crystal; space group; method; E_form [eV/atom]
MnSnO3; R3c; r²SCAN+U+rVV10; -2.0